DFT results

With DFT (PBE), we obtain for IrCo₂Ni (space group P6̄m2, no. 187) (remark: doubtful: it includes the strain energy of another functional's geometry) a formation energy of 0.06 eV per atom. Calculations on In3GaTe4 (space group I422) (-1.5% biaxial strain in the (110) plane) with r2SCAN meta-GGA yield a unit-cell parameter a of 8.445 Å, a lattice constant c of 7.078 Å, a mass density of 6.084 g/cm^3, an average distance from each atom to its closest neighbor of 2.999 Å, a shortest center-to-vertex distance in the Te coordination polyhedron of 2.818 Å and a distance from Te to its farthest first-shell neighbor of 2.827 Å. With DFT-LDA, we obtain for CaMgFeH₆ (space group F4̄3m, no. 216) a Poisson's ratio (Voigt–Reuss–Hill average) of 0.213, a longitudinal sound velocity vl (polycrystalline) of 7.126 km s⁻¹, a S-wave velocity of the polycrystalline material of 4.302 km s⁻¹ and a Debye temperature from elastic constants of 711.7 K. Calculations on Ta₃SbO₁₀ (space group P4mm, no. 99) with DFT (PBE) yield a formation energy of -2.28 eV per atom. With GFN1-xTB (tight binding), we obtain for SnGe (space group I-4m2) (remark: without LO-TO splitting) a top zone-centre optical mode of 225 cm-1. With r2SCAN0, we obtain for ScAl₃N₄ (space group Pm3̄m, no. 221) (+3% uniaxial strain parallel to [110]) a calculated Eg of 4.26 eV. With DFT (PBE), we obtain for Ti₄NbN₅ (space group I4/m, no. 87) (+1.5% (001) biaxial strain) a V/N of 10.1 A^3/atom. With PBE+SOC, we obtain for HfSi₂O₆ (space group C2, no. 5) a V/N of 16.2 A^3/atom. With r2SCAN meta-GGA, we obtain for cubic perovskite PbSnO3 (space group Pm-3m) an electron effective mass m* of 0.27 mₑ. With PBE+D3(BJ), we obtain for SnSSe (space group P3̄m1, no. 164) (+0.5% (0001) biaxial strain) a total energy per atom referenced to zero strain of 0.479 meV atom⁻¹ and a mean in-plane stress (negative in compression) of 0.630 GPa. With DFT-LDA, we obtain for FeCo₂Pt (space group Fm3̄m, no. 225) a V/N of 11.7 A^3/atom. With DFT (PBE), we obtain for Hf2CN (space group Pmmn) a calculated Eg of 0.00 eV.